DFT results

DFT (r2SCAN) run on c-boron nitride, Cd atom occupying a B lattice site (CdB), 1-in-27 replacement finished: lattice constant a = 3.674 Å, mean dopant–neighbour distance over the 4 closest atoms = 1.940 Å, ΔV/V (per-atom volumes) = 5.171 %
HISS run on NaLaS2O8 [P-1], Eu substituting for La, 1 in 4 finished: computed HOMO-LUMO gap = 3.920 eV, net μ_spin per cell = 6 Bohr magnetons, maximum spin magnetic moment on a single atom = 5.976 Bohr magnetons
PET-MAD-S 1.6 (machine-learned potential) run on ordered Cd₀.₅Zn₀.₅Te [#5], Al atom occupying a Cd lattice site (AlCd) (site 2 of 3), 1-in-9 replacement finished: ΔE_sub = 0.22 eV
DFT (r2SCAN) run on (11-20) delta-Al₃Pd₂ surface [#164], 4.2 Å thick finished: average nearest-neighbor distance = 2.542 Å, slab thickness between the outermost nuclei = 2.120 Å, smallest interatomic separation = 2.540 Å
OFR2 run on uranium oxysulfide [#129] (remark: doubtful: it includes the strain energy of another functional's geometry) finished: E_f = -2.57 eV per atom
hybrid DFT (HSE06) run on Ag₃As₂O₈ [#2], neutral O monovacancy (VO) (site 4 of 4), 26-atom simulation cell finished: electronic density of states near the Fermi level (within about 0.4 eV) = 0.155 states/eV per atom
r2SCAN+D3(BJ)+SOC run on Ge₂La₃PdPt [#15] finished: electronic density of states near the Fermi level (within about 0.4 eV) = 0.728 states/eV per atom
DFT (r2SCAN) run on Hf2WTiO8 [Immm], (001) surface, 10.1 Å film finished: average nearest-neighbor distance = 1.975 Å, slab thickness between the outermost nuclei = 9.181 Å, smallest interatomic separation = 1.841 Å
PBEsol+SOC run on ordered Ba₀.₅Sr₀.₅, slab cut parallel to the (001) plane, thickness ≈ 10 Å, Eu substituted for the outermost Sr finished: electronic density of states near the Fermi level (within about 0.2 eV) = 1.910 states/eV per atom, maximum spin magnetic moment on a single atom = 6.710 Bohr magnetons, largest magnitude of the atomic orbital moment μL = 0.067 Bohr magnetons
DFT (r2SCAN) run on Ca6HfSe6S2 [I4/mmm] finished: E_f = -2.20 eV per atom
DFT (r2SCAN) run on diamond cubic Si [Fd-3m], Mo substituting for Si, 1 in 54 (remark: doubtful) finished: maximum spin magnetic moment on a single atom = 1.225 Bohr magnetons
DFT-PBEsol run on Ag₂S₄SiZn [#31] finished: E_f = -0.51 eV per atom
r2SCAN+D3(BJ) run on Cd₃MgO₆Sn₂ [#6] (remark: doubtful) finished: lattice constant a = 6.576 Å
optB86b-vdW run on Be₂HgTe₆Zn₃ [#8], neutral Te monovacancy (VTe) (site 1 of 6), pure-element reservoirs, 36-atom supercell (remark: doubtful: it includes the strain energy of another functional's geometry) finished: defect formation enthalpy ΔHf = 3.03 eV
hybrid DFT (HSE06) run on ordered Mg₀.₅Cd₀.₅Se [#122] finished: atomic volume = 27.6 A^3/atom
DFT-PBEsol run on Hf₂Ni₉Sn [#123] finished: electronic density of states near the Fermi level (within about 0.4 eV) = 0.364 states/eV per atom